Calculated properties

the second transition state in the aqueous cleavage of the Si-Si bond of Si(SiH3)2(OH)-SiH3 (a cluster model of silicon) by water (helped by F⁻), 3 further explicit waters, etchant at 1 mol/L, direct path with no adduct; at this point: H transfer
functional: ωB97M-V/SMD//B3LYP-D4
q_IAO(central Si): 1.05 e
IAO partial charge of the leaving silicon atom: -0.02 e

third transition state in the aqueous cleavage of the Si-H bond of Si(OH)2F-H by F⁻, 3 further explicit waters, etchant at 1 mol/L, associative path; at this point: 2 H transfers
functional: ωB97M-V/SMD//B3LYP-D4
q_IAO(central Si): 2.03 e
IAO partial charge of the leaving hydrogen atom: -0.40 e

second intermediate in the aqueous cleavage of the Si-Si bond of SiH2(OH)-SiH3 (a cluster model of silicon) by OH⁻, 3 further explicit waters, etchant at 1 mol/L, associative path; at this point: with the bond broken and a new group on the center
functional: ωB97M-V/SMD//B3LYP-D4
q_IAO(central Si): 1.36 e
IAO partial charge of the leaving silicon atom: -0.26 e

the second intermediate in the aqueous cleavage of the Si-Ge bond of Si(GeH3)(OH)2-GeH3 (a cluster model of SiGe) by water (helped by H3PO4), 3 further explicit waters, etchant at 1 mol/L, associative path; at this point: with the bond broken and a new group on the center
functional: ωB97M-V/SMD//B3LYP-D4
q_IAO(central Si): 1.56 e
IAO partial charge of the leaving germanium atom: -0.35 e

second transition state in the aqueous cleavage of the Si-Si bond of SiH2(OH)-Si(SiH3)2GeH3 (a cluster model of SiGe) by water, 3 further explicit waters, in pure water, direct path with no adduct; at this point: H transfer
functional: ωB97M-V/SMD//B3LYP-D4
q_IAO(central Si): 1.38 e
IAO partial charge of the leaving silicon atom: -0.38 e

third transition state in the aqueous cleavage of the Si-Si bond of Si(GeH3)(SiH3)(OH)-SiH3 (a cluster model of SiGe) by HF2⁻, 3 further explicit waters, etchant at 1 mol/L, associative path; at this point: 2 H transfers
functional: ωB97M-V/SMD//B3LYP-D4
q_IAO(central Si): 1.14 e
IAO partial charge of the leaving silicon atom: -0.17 e

the intermediate in the aqueous cleavage of the Si-Si bond of Si(SiH3)(OH)2-SiH3 (a cluster model of silicon) by water (helped by HF), 3 further explicit waters, etchant at 1 mol/L, direct path with no adduct; at this point: with the bond broken and a new group on the center
functional: ωB97M-V/SMD//B3LYP-D4
q_IAO(central Si): 1.52 e
IAO partial charge of the leaving silicon atom: -0.23 e

the intermediate in the aqueous cleavage of the Si-Si bond of Si(SiH3)(SnH3)(OH)-SiH3 (a cluster model of SiGeSn) by water, 3 further explicit waters, in pure water, direct path with no adduct; at this point: with the bond broken and a new group on the center
functional: ωB97M-V/SMD//B3LYP-D4
q_IAO(central Si): 0.95 e
IAO partial charge of the leaving silicon atom: -0.23 e